Calculated properties

ordered MgI₁.₅Cl₀.₅ [C2/m]
functional: r2SCAN+rVV10
calculated band gap: 4.04 eV

SnHPO4 [P21/c], H vacancy
functional: r2SCAN+rVV10 with HSE06 band edges
remark: further charges may be stable
zero-phonon line for electron capture in charge state 0: 3.29 eV
relaxation energy for electron capture in charge state 0: 1.57 eV
average vibrational quantum for electron capture by a centre of charge 0: 75 meV
classical CC-diagram barrier to nonradiative electron trapping by a defect of charge 0: 0.47 eV
photoluminescence peak energy for radiative recombination of a conduction-band electron with the defect in charge state 0: 1.72 eV
emission bandwidth at 300 K for electron capture by a center of charge 0: 0.85 eV

sulvanite Cu3VS4 [P-43m], interstitial H
functional: r2SCAN with HSE06 band edges
(+1/0) level relative to the valence band maximum: 0.90 eV
(+1/0) level's depth below the conduction band minimum: 1.14 eV
(0/−1) level relative to the valence band maximum: 1.98 eV
(0/−1) level's depth below the conduction band minimum: 0.05 eV

HgReO4 [P21/c]
functional: r2SCAN+rVV10
single-layer ionisation potential: 8.44 eV
single-layer electron affinity: 5.01 eV
layer thickness between outermost atomic planes: 6.69 Å
bulk layer spacing d: 5.09 Å
minimum interatomic separation between neighbouring layers: 2.60 Å